Task: estimate the PBEsol result for Si: silicon with 3 Cu added and 1 Si removed, in charge state +1, structure 12e5d7.
Answer: energy from the start -1.29 eV